DFT-r2SCAN run on Mg2 Ni1 Zr1 in Cmcm finished: compression modulus = 65 GPa